reaction Ti(CH3)(NH3)Cp2* → Ti(CH3)Cp2* + NH3* on N/Ti-terminated TiN(100); rev-vdW-DF2 (remark: this method missed its lab check); barrier height from the adsorbed reactant to the transition state: 0.32 eV
Al(C₂H₅)₃* → Al(C₂H₅)₂* + C₂H₅* over NiAl(110) terminated by Al and Ni, acac precoverage 2.4 nm⁻², 1.64 nm² cell, acac: acetylacetonate; harmonic transition-state theory on optB88-vdW//rev-vdW-DF2 (remark: the same calculation in rev-vdW-DF2 missed its lab check on clean surfaces' barriers; may be too fast, as any rise to the separated fragments isn't counted); log₁₀ of the forward rate constant k_f (s⁻¹) at 200 °C: 3.3; log₁₀ of the forward rate constant k_f (s⁻¹) at 300 °C: 4.8; log₁₀ of the forward rate constant k_f (s⁻¹) at 400 °C: 5.8; common logarithm of the reaction probability per surface collision from the gas phase at 300 °C, layer blocking not included: -8.3
decomposition of surface-bound CO₂ to surface-bound CO and oxygen adatom on Rh(100); RPBE//rev-vdW-DF2 (remark: the reactant is unbound in this method, so this means little); barrier height from the adsorbed reactant to the transition state: 0.20 eV
fifth transition state in the aqueous cleavage of the Si-N bond of SiF3-NHCH3 (a cluster model of SiCN) by H3PO4, 3 further explicit waters, etchant at 1 mol/L, associative path; at this point: Si-N breaks; B3LYP-D4/C-PCM; Si(central)–N(leaving) bond length: 3.420 Å; magnitude of the unstable-mode frequency: 61 1/cm
the reaction CH3CCH2* → CH3CCH* + H* on Si/Ti-terminated C54-TiSi2(131) (axes a < b < c); optB88-vdW//rev-vdW-DF2 (remark: the same calculation in rev-vdW-DF2 missed its lab check); barrier height from the adsorbed reactant to the transition state: 0.42 eV
wurtzite GaN [P63mc], B on Ga's site next to a vacancy of N, charge +3, Cs symmetry; RPBE at r²SCAN's lattice; average distance between the defect B atom and 3 neighboring N atoms: 1.520 Å
Si(111) terminated with one Cl per outermost Si atom, etch step (*Si)3SiCl + H(g) → (*Si)2SiHCl + *Si• (H• breaking the Si-Si back bond), cell area 1.15 nm²; r²SCAN+rVV10 (remark: not checked against measurements); adsorption energy E_ads prior to reaction, with negative values for exothermic adsorption: -0.05 eV; ΔE_rxn (separated reactants → product): -0.58 eV
cubic niobium (Nb) [Im3̄m, cubic], La_Nb; RPBE on r²SCAN geometries (remark: not checked against measurements); solution energy of La relative to bulk La: 1.85 eV